Calculated properties

HSE06 (partly with r2SCAN force constants) + T-matrix and Boltzmann transport predicts that an interstitial Al atom in 4H-SiC (P6₃mc) (4H, q = +1, n_def = 1×10²⁰ cm⁻³, without phonon-carrier scattering, isotropic average) (remark: the same calculation in r2SCAN missed its lab check on dopants that give free carriers; the defect's scattering is probably a little low; from a small supercell, whose images affect the defect strongly) has a κ_lat at 300 K with defect-induced IFC changes alone (defect mass set to zero) of 236 W/m·K.
ωB97M-V//ωB97X-D3(BJ) predicts that the protonolysis channel of the gas-phase Ti(CH₃)Cl₃ + (CH₃)₃CNH₂ reaction leading to Ti((CH₃)₃CNH)Cl₃ + CH₄ (remark: this method missed its lab check on activation energies) has a ΔH‡(298 K) relative to separated reactants on the singlet surface of 70.8 kJ/mol.
r²SCAN predicts that the Cu–Cu solute pair (both atoms on Ru lattice sites) in Ru (P6₃/mmc) (cell with 96 lattice sites, actual separation 3.78 Å, nominal site separation 3.79 Å, 4 mutual host neighbours) (remark: this method missed its lab check on indium's pairs in Cu and Ag) has an E_bind (> 0 attractive, < 0 repulsive) of 0.016 eV.
LAK on r2SCAN geometries gives an H atom (neighbours Zn at 1.64 Å (which has 3 O), In at 1.98 Å (5 O); nearest O at 2.70 and 2.76 Å) at an O vacancy holding one H (charge 0; as H on metal; the missing O was bonded to 3 In and 1 Zn; nearest metals Zn at 1.8 Å, In at 2.2 Å, In at 2.4 Å, In at 2.6 Å and Zn at 3.0 Å) in a-InGaZnO₄ (remark: a learned potential made the glass; it may ionize in a larger cell; this form is never the stable one in HSE06) a site-projected s spin magnetisation (PAW sphere) of 0.001 electrons.
r2SCAN + T-matrix and Boltzmann transport gives a vacancy on Sb's site in zinc-blende GaSb (F-43m) (charge +3, no free-carrier scattering, 1e20 defects/cm³) (remark: this method missed its lab check on dopants that give free carriers; the defect's scattering is probably a little low; a lower structure may have been missed; this charge state may not be the stable one) a lattice thermal conductivity at 300 K with a boundary scattering length of 20 nm of 2.69 W/m·K, a lattice thermal conductivity at 300 K with a boundary scattering length of 100 nm of 4.31 W/m·K and a lattice thermal conductivity at 300 K with a boundary scattering length of 1000 nm of 6.36 W/m·K.
HSE predicts that a Cd-for-Ge substitution in rutile GeO₂ (charge 0, spin 1, about D2h symmetry, nucleus: Ge with 6 O at 1.84 to 1.93 Å, 2.94 Å from the atom with the most spin, mean of 2 alike) (remark: the isotropic part lacks core polarization) has a smallest-magnitude principal value of the ⁷³Ge hyperfine tensor of 7.31 MHz, a ⁷³Ge hyperfine principal value A_2 (ordered by magnitude) of 7.35 MHz and a ⁷³Ge principal hyperfine coupling constant (largest in magnitude) of 7.36 MHz.
LAK on r2SCAN geometries gives an O atom (bonded to 2 In and 1 Ga; 2.59 Å from the defect) at an O vacancy with one H 3.0 Å away (charge -1; as H on metal; the missing O was bonded to 3 Ga; the metals nearest to the vacant site are Ga at 1.4 Å, Ga at 1.7 Å, Ga at 2.2 Å, Ga at 3.5 Å and Ga at 3.5 Å) in amorphous In-Ga mixed oxide with a molar In-to-Ga ratio of 1:5 (remark: such values missed their lab check; a learned potential made the glass; metals trap two of the electrons, and in HSE06 such forms are almost never as stable as charge +1; includes a lasting rearrangement of the glass) a ¹⁷O NMR quadrupolar coupling parameter C_Q of 5.65 MHz.
r2SCAN molecular dynamics gives one impact of a neutral 50 eV Ar atom on bare Si(111), with adatoms and rest atoms (2×2) (impinging normally, impact parameters 1.28 Å (Si, 1.3 Å below the top) and 1.35 Å (Si, 1.8 Å below the top), slab 0 K, depth below the host's uppermost atom, negative if above) (remark: one trajectory, not a mean) a rise in potential energy 23 fs into the simulation of 15.42 eV, a rise in potential energy 28.8 fs into the simulation of 12.58 eV, a rise in potential energy 58.7 fs into the simulation of 25.39 eV, a rise in potential energy 202 fs into the simulation of 28.41 eV, a rise in potential energy 328 fs into the simulation of 23.14 eV and a rise in potential energy 496 fs into the simulation of 19.69 eV.